TeO2 (Fdd2), (010) surface, 10.6 Å film by DFT-PBEsol => computed band gap 3.05 eV [measured: bulk TeO2 (P41212): optical gap 3.5 eV]